| formula | system | functional | remark | result |
|---|---|---|---|---|
| a-Si:H with C_H = 10 at.% (simulation cell: H12Si108) | one H2 molecule, at the bottleneck of one cell, ring of 7 Si atoms, centered 1.97 Å from the nearest atom of the unperturbed glass, shortest H–Si distance 1.94 Å | r2SCAN on r2SCAN+rVV10 geometries | not checked against measurements; a learned potential made the glass; for the intact gas, which may also react with the glass | permeation activation energy E_P (maximum along the most favorable pathway through the glass, measured from the free gas) 1.68 eV; overall diffusion barrier along the optimal minimum-energy path (MEP) through the glass, referenced to the lowest-energy site 1.65 eV |
| ZrSiO4 glass | one He atom | r2SCAN+rVV10 | this method missed its lab check on average over such films; a learned potential made the glass | median percolation barrier for permeation through 5 glass cells, each measured from the free gas 0.69 eV; permeation barrier including zero-point energy, from the gas phase to the top of the easiest path through the glass (median over 5 cells) 0.76 eV; activation energy for diffusion, from the most stable site to the top of the easiest path through the glass (median of 5 cells) 0.69 eV; activation energy for diffusion with ZPE correction (peak of the most favourable route through the glass, measured from the lowest-energy site, median across 5 cells) 0.73 eV |
| Si28B6P4O75 glass (a borophosphosilicate with Si, B and P in the atomic proportions 14:3:2) | one CO2 molecule, at the bottleneck of a single glass model, ring made of 6 Si, 2 B and 8 O, centered 2.46 Å from the nearest atom of the undeformed glass, closest gas–glass pair O–O at 2.51 Å | r2SCAN+rVV10 | not checked against measurements; the glass is a bond-switching model | permeation activation energy E_P (maximum along the most favorable pathway through the glass, measured from the free gas) 0.76 eV; overall diffusion barrier along the optimal minimum-energy path (MEP) through the glass, referenced to the lowest-energy site 1.28 eV; permeation-barrier zero-point correction ΔE_ZPE 0.05 eV |
| amorphous SiO_x network with stoichiometry x = 1.75 (represented by Si40O70) | one H2O molecule, in the ring of 8 Si and 7 O forming one cell's limiting constriction, whose centre lies 2.43 Å from the nearest atom of the undistorted network, shortest contact 1.85 Å for H···O | PBE0-D3(BJ) on r2SCAN+rVV10 geometries | not checked against measurements; the glass is a bond-switching model | permeation activation energy E_P (maximum along the most favorable pathway through the glass, measured from the free gas) 0.02 eV; overall diffusion barrier along the optimal minimum-energy path (MEP) through the glass, referenced to the lowest-energy site 0.55 eV |
| Si4O5N2 glass | one N2 molecule, in one cell's bottleneck window, ringed by 7 Si, 3 N and 4 O, centered 2.13 Å from the nearest glass atom before guest insertion, minimum guest–host separation 2.53 Å (N–O) | r2SCAN+rVV10 | not checked against measurements; a learned potential made the glass | permeation activation energy E_P (maximum along the most favorable pathway through the glass, measured from the free gas) 1.14 eV; overall diffusion barrier along the optimal minimum-energy path (MEP) through the glass, referenced to the lowest-energy site 1.24 eV; permeation-barrier zero-point correction ΔE_ZPE 0.06 eV |
| HfSiO4 glass | one Ne atom, at the migration bottleneck of one glass model, inside a ring with 2 Hf, 3 Si and 5 O members, centred 2.26 Å from the nearest atom before gas insertion, tightest contact 2.47 Å from guest Ne to host O | r2SCAN+rVV10 | not checked against measurements; a learned potential made the glass; the top is approximate, as no saddle converged | permeation activation energy E_P (maximum along the most favorable pathway through the glass, measured from the free gas) 0.38 eV; overall diffusion barrier along the optimal minimum-energy path (MEP) through the glass, referenced to the lowest-energy site 0.53 eV; permeation-barrier zero-point correction ΔE_ZPE 0.03 eV |
| Si44N62H26 model of a-SiN:H with 20% hydrogen content | one He atom, one cell's bottleneck, 10 Si/10 N ring, center 1.69 Å from nearest undisplaced glass atom, min. contact He–H 1.94 Å | PBE0-D3(BJ) on r2SCAN+rVV10 geometries | not checked against measurements; the glass is a bond-switching model | permeation activation energy E_P (maximum along the most favorable pathway through the glass, measured from the free gas) 0.28 eV; overall diffusion barrier along the optimal minimum-energy path (MEP) through the glass, referenced to the lowest-energy site 0.33 eV |
| hydrogenated amorphous silicon carbonitride (SiCN:H) with 21% H (modelled as Si46N32C26H28) | one He atom, at one cell's bottleneck, in a ring of 9 Si, 5 C and 4 N atoms, centred 1.21 Å from the nearest atom of the undisturbed glass, closest contact He to H 1.74 Å | rev-vdW-DF2 on r2SCAN+rVV10 geometries | not checked against measurements; the glass is a bond-switching model; bonds of the glass change | permeation activation energy E_P (maximum along the most favorable pathway through the glass, measured from the free gas) 1.28 eV; overall diffusion barrier along the optimal minimum-energy path (MEP) through the glass, referenced to the lowest-energy site 1.29 eV |
| Si2N2O glass | one Ar atom, at the bottleneck of one cell, ring of 6 Si, 2 N and 4 O atoms, centered 1.97 Å from the nearest atom of the unperturbed glass, shortest contact Ar–N 2.38 Å | PBE0-D3(BJ) on r2SCAN+rVV10 geometries | not checked against measurements; a learned potential made the glass | permeation activation energy E_P (maximum along the most favorable pathway through the glass, measured from the free gas) 3.71 eV; overall diffusion barrier along the optimal minimum-energy path (MEP) through the glass, referenced to the lowest-energy site 3.98 eV |
| amorphous SiO2 of ordinary density, built by bond switching | one H2 molecule | r2SCAN on r2SCAN+rVV10 geometries | the same calculation in r2SCAN+rVV10 missed its lab check on average over such films; the glass is a bond-switching model; in some cells what the saddle joins is unconfirmed | median percolation barrier for permeation through 5 glass cells, each measured from the free gas 0.25 eV; activation energy for diffusion, from the most stable site to the top of the easiest path through the glass (median of 5 cells) 0.31 eV |
| amorphous Si3N4 | one Kr atom, at one cell's bottleneck, in a ring of 5 Si and 5 N atoms, centred 1.04 Å from the nearest atom of the undisturbed glass, closest contact Kr to Si 2.20 Å | r2SCAN+rVV10 | not checked against measurements; a learned potential made the glass; bonds of the glass change | permeation activation energy E_P (maximum along the most favorable pathway through the glass, measured from the free gas) 9.01 eV; overall diffusion barrier along the optimal minimum-energy path (MEP) through the glass, referenced to the lowest-energy site 6.84 eV; permeation-barrier zero-point correction ΔE_ZPE 0.04 eV |
| a-SiO2 (1 OH per 6 Si, Si36O75H6 supercell) | one N2 molecule | rev-vdW-DF2 on r2SCAN+rVV10 geometries | not checked against measurements; the glass is a bond-switching model; in some cells the top is approximate, as no saddle converged, or the barrier is only a lower bound for its path | median percolation barrier for permeation through 5 glass cells, each measured from the free gas 0.79 eV; activation energy for diffusion, from the most stable site to the top of the easiest path through the glass (median of 5 cells) 0.99 eV |